Task: estimate the DFT (r2SCAN) result for B_{C} (next to 1 Al) in Y3AlC3 in Pmma (1 out of 12).
Answer: lattice constant a 7.061 Å, lattice constant b 3.608 Å, lattice constant c 10.01 Å, mean distance from the doped site to its nearest neighbour 2.105 Å and change in volume per atom 1.301 %

Task: estimate the DFT (r2SCAN) result for the (100) surface of ScInN2 in Pmma (11.3 Å film).
Answer: ionization potential 3.86 eV

Q: What does r2SCAN+D3(BJ) give for Sn_{Nb} in AuNbS3 in P2_1/m (1 out of 6)?
A: The lattice constant a is 7.476 Å, the lattice constant b is 3.302 Å, the lattice constant c is 9.186 Å, the mean distance from the doped site to its 7 nearest neighbours is 2.621 Å and the change in volume per atom is 1.254 %.

Task: estimate the DFT (r2SCAN) result for neutral v_{Au} in YAuO2 in R-3m (28 atoms/cell).
Answer: mean outward shift of the defect site's first shell of neighbours 0.022 Å and largest shift of a host atom 0.125 Å

Task: estimate the MACE-MPA-0 (machine-learned potential) result for Cr2Mn3Al in P4/mmm (remark: without LO-TO splitting).
Answer: top optical phonon 271 cm⁻¹

Q: What does optB88-vdW give for Fe substituting for Sn in Sr2SnO4 in Cmce (1 in 4)?
A: The calculated gap between filled and empty levels is 0.385 eV.

Task: estimate the HISS result for neutral v_{La} in LaTiGe3 in P6_3/mmc (30 atoms/cell).
Answer: density of states within about 0.4 eV of the Fermi level 0.175 states/eV per atom

Q: What does DFT (r2SCAN) give for Ag_{Cu} in SrCu4Sn in F-43m (1 out of 16)?
A: The lattice constant a is 7.411 Å, the mean distance from the doped site to its 6 nearest neighbours is 2.714 Å and the change in volume per atom is 1.923 %.

Task: estimate the HSE06+D3(BJ) result for a 2D slab of MoReS3Te in Pmn2_1 (4-layer stack) (remark: doubtful: the differences between the cells may be largely numerical noise or rounding).
Answer: density of states within about 0.2 eV of the Fermi level 0.466 states/eV per atom

Q: What does DFT (PBEsol) give for neutral v_{Ga} in Sc4AuZnGa2 in R-3m (32 atoms/cell)?
A: The density of states within about 0.4 eV of the Fermi level is 0.804 states/eV per atom.

Task: estimate the SOGGA result for Mn_{V} in corundum-type vanadium trioxide (x_Mn = 6.25%).
Answer: density of states within about 0.4 eV of the Fermi level 0.765 states/eV per atom, spin polarisation near the Fermi level 45.50 %, net spin moment of the cell 23.1 μB and largest spin moment on one atom 4.000 μB

Q: What does MACE-MPA-0 (machine-learned potential) give for a (11-20)-oriented YCuSi surface in P6_3/mmc (10.2 Å thick)?
A: The surface energy is 1.50 J/m².